First-principles data

gas-phase reaction AlCl2(NH2) → AlCl(NH2) + Cl by PBE0-D3(BJ) → R(Al-Cl_LG) in the reactant, LG = leaving group 2.081 Å, total WMBO to the leaving ligand 0.94, relaxed force constant of the cleaved bond, before cleavage 270 N/m, Bader fragment charge of the leaving ligand before dissociation -0.82 e, electronic dissociation energy to frozen fragments 491 kJ mol⁻¹
gas-phase reaction AlCl2(OSiH3) → AlCl(OSiH3) + Cl by PBE0-D3(BJ) → R(Al-Cl_LG) in the reactant, LG = leaving group 2.073 Å, total WMBO to the leaving ligand 0.96, relaxed force constant of the cleaved bond, before cleavage 277 N/m, Bader fragment charge of the leaving ligand before dissociation -0.81 e, electronic dissociation energy to frozen fragments 482 kJ mol⁻¹
gas-phase reaction AlCl(NH2)2 → Al(NH2)2 + Cl by PBE0-D3(BJ) → R(Al-Cl_LG) in the reactant, LG = leaving group 2.097 Å, total WMBO to the leaving ligand 0.92, relaxed force constant of the cleaved bond, before cleavage 254 N/m, Bader fragment charge of the leaving ligand before dissociation -0.83 e, electronic dissociation energy to frozen fragments 507 kJ mol⁻¹
gas-phase reaction AlEt2Cl → AlEt2 + Cl by PBE0-D3(BJ) → R(Al-Cl_LG) in the reactant, LG = leaving group 2.116 Å, total WMBO to the leaving ligand 0.94, relaxed force constant of the cleaved bond, before cleavage 231 N/m, Bader fragment charge of the leaving ligand before dissociation -0.83 e, electronic dissociation energy to frozen fragments 511 kJ mol⁻¹
gas-phase reaction AlCl2(NEt2) → AlCl(NEt2) + Cl by PBE0-D3(BJ) → R(Al-Cl_LG) in the reactant, LG = leaving group 2.085 Å, total WMBO to the leaving ligand 0.94, relaxed force constant of the cleaved bond, before cleavage 264 N/m, Bader fragment charge of the leaving ligand before dissociation -0.82 e, electronic dissociation energy to frozen fragments 492 kJ mol⁻¹